Calculated properties

DFT-PBEsol gives WMoC [P3m1] a formation energy from the elements of -0.09 eV/atom.

r2SCAN+D3(BJ) predicts that BiSb3Se6 [Cm] has a formation energy from the elements of -0.32 eV/atom.

PET-OMAD-S (machine-learned potential) predicts that As2CdSrZn [P3m1] has a formation energy from the elements of -0.61 eV/atom.

DFT-PBEsol predicts that Zr3Ta3Al2C4 [P-3m1] has a formation energy from the elements of -0.75 eV/atom.